Computed values

- SiOCN glass (H atomic fraction 11%, model stoichiometry Si$_{40}$O$_{40}$N$_{18}$C$_{10}$H$_{14}$), reaction Si-O + HBr → Si-Br + H-O of one molecule with one Si-O bond, for cleavage of one typical 1.61 Å bond between the Si under attack (bound to 2 O, 1 N, 1 C) and the departing O (bound to 2 Si, bond angle 152°): PBE0-D3(BJ) on r2SCAN+rVV10 geometries (remark: the same calculation in r2SCAN+rVV10 missed its lab check on reaction energies; the glass is a bond-switching model; the attacked bond doesn't fully break) energy of reaction from the separated gas molecule and glass, negative when energetically favored 1.38 eV
- a-MgSiO$_3$, reaction Mg-O + HCl → Mg-Cl + H-O of one molecule with one Mg-O bond, average of 3 typical bonds: rev-vdW-DF2 on r2SCAN+rVV10 geometries (remark: the same calculation in r2SCAN+rVV10 missed its lab check on reaction energies; a learned potential made the glass; the search is unsure in glasses with a metal; many such bonds gave no path; includes a settling of the glass itself; at some sites it includes a lasting rearrangement of the glass; at some sites it includes a settling of the glass itself) energy of reaction from the separated gas molecule and glass, negative when energetically favored 0.47 eV
- SiH$_2$I$_2$* dissociation into SiH$_2$I* and I* on the Si-terminated (112) surface of tetragonal WSi$_2$ with 6.4 preadsorbed Br atoms per nm², 1.24 nm² of surface per periodic cell: optB88-vdW//rev-vdW-DF2 (remark: not checked against measurements; the surface itself rearranges; the layer rearranges into a higher form than its reference, and a lower one may exist; the layer has a lower arrangement that the search missed) reaction energy for separately adsorbed reactants and products 0.32 eV
- elementary step SiH$_4$* → SiH$_3$* + H* on the Ni/Si-terminated NiSi(111) surface precovered by 1.9 Me-amd nm⁻², 1.54 nm² cell, Me-amd: N,N'-dimethylacetamidinate: r2SCAN+rVV10//rev-vdW-DF2 (remark: not checked against measurements; an adsorbed state may be short-lived; the layer rearranges into a higher form than its reference, and a lower one may exist; the search may have missed a lower arrangement of the layer) reaction energy for separately adsorbed reactants and products -1.10 eV
- bond-breaking step that turns adsorbed SiF$_2$I$_2$ into adsorbed SiF$_2$I plus iodine adatom on Co/Si-terminated CoSi$_2$(110): rev-vdW-DF2 (remark: not checked against measurements) reaction energy for separately adsorbed reactants and products -1.53 eV
- amorphous CaMgSi2O6, reaction Ca-O + HF → Ca-F + H-O of one molecule with one Ca-O bond, mean over 3 typical bonds: r2SCAN on r2SCAN+rVV10 geometries (remark: the same calculation in r2SCAN+rVV10 missed its lab check on reaction energies; a learned potential made the glass; the search is unsure in glasses with a metal; many such bonds gave no path; at some sites the attacked bond doesn't fully break; at some sites it includes a lasting rearrangement of the glass) energy of reaction from the separated gas molecule and glass, negative when energetically favored -0.02 eV
- dissociation of adsorbed PF$_3$ into PF$_2$* and F* on Al-terminated NiAl(100): optB88-vdW//rev-vdW-DF2 (remark: not checked against measurements; an adsorbate has partly split) reaction energy for separately adsorbed reactants and products -1.87 eV
- the reaction Al(Me-amd)(C2H5)2* → Al(C2H5)2* + Me-amd* on Al/Cu-terminated θ-CuAl2(101), Me-amd: N,N'-dimethylacetamidinate: r2SCAN+rVV10//rev-vdW-DF2 (remark: this method puts whole depositions too far uphill) reaction energy for separately adsorbed reactants and products 0.24 eV